We ran HSE06 + SOC on GaAs0.0625Sb0.9375/In0.375Al0.625As on InP(001) and found that its CBO (In0.375Al0.625As relative to GaAs0.0625Sb0.9375) is -0.190 eV, its VBO (GaAs0.0625Sb0.9375 relative to In0.375Al0.625As) is 1.11 eV, its calculated bandgap of GaAs0.0625Sb0.9375 is 0.688 eV and its calculated bandgap of In0.375Al0.625As is 1.61 eV.
When a film of Zr3Al3C5(0001) on BAs(111)B is calculated with r2SCAN+rVV10 with HSE06 band edges (remark: this method failed a lab check: a barrier's change between two metals on one substrate), the electron Schottky barrier is 1.53 eV and the hole Schottky barrier is 0.229 eV.
When CaPdF6(11-20) grown on SnF4(001) is calculated with r2SCAN+rVV10 with HSE06 band edges, the VBO (CaPdF6 relative to SnF4) is 0.805 eV and the CBO (CaPdF6 relative to SnF4) is -0.303 eV.
When a film of Pt(100) on CaF2(111) is calculated with r2SCAN+rVV10 with HSE06 band edges (remark: this method failed a lab check: a barrier's change between two metals on one substrate), the electron Schottky barrier is 4.72 eV and the hole Schottky barrier is 4.77 eV.
We ran r2SCAN+rVV10 on tetragonal MoO2(100) with a ZrN(100) overlayer, fit 2 and found that its ideal work of separation (W_sep) is 2.15 J m⁻², its closest atomic contact across the interface is 2.01 Å and its work function of ZrN minus that of MoO2 is -4.06 eV.
When SrHfO3(010) with a KMgF3(100) overlayer is calculated with r2SCAN+rVV10, the ideal work of separation (W_sep) is 2.12 J m⁻², the closest atomic contact across the interface is 1.95 Å and the dipole potential step across the interface is 0.567 eV.
We ran r2SCAN+rVV10 with HSE06 band edges on RbHoS2(10-14) grown on SrS2(112) (remark: 4f levels left out) and found that its VBO (RbHoS2 relative to SrS2) is -1.00 eV and its CBO (RbHoS2 relative to SrS2) is -0.225 eV.
We ran r2SCAN+rVV10 on Fm-3m Cu(100) on P42/nmc ZrO2(001) (remark: this method failed a lab check: work of separation) and found that its ideal work of separation (W_sep) is 1.15 J m⁻².
When Cu3NbS4(110) with an AlP(110) overlayer is calculated with r2SCAN+rVV10, the ideal work of separation (W_sep) is 0.834 J m⁻², the closest atomic contact across the interface is 2.22 Å and the dipole potential step across the interface is -1.09 eV.
When Fm-3m NaBr(100) on Pm-3m BaSnO3(100) is calculated with r2SCAN+rVV10, the ideal work of separation (W_sep) is 1.15 J m⁻², the closest atomic contact across the interface is 2.66 Å and the dipole potential step across the interface is 0.666 eV.
When a film of TaNi2(001) on AlN(10-10) is calculated with r2SCAN+rVV10 with HSE06 band edges (remark: this method failed a lab check: a barrier's change between two metals on one substrate), the electron Schottky barrier is 2.96 eV and the hole Schottky barrier is 2.69 eV.
We ran r2SCAN on BiScHf2O8 (space group Imm2) and found that its ΔHf is -2.93 eV/atom.